Simulation summary

| Formula | Space group | Theory | Debye temperature (elastic) [K] |
|---|---|---|---|
| LuGaSe2 | R-3m | WC | 238.6 |
| Ta3W4Mo | Pmm2 | GGA-PBEsol | 302.8 |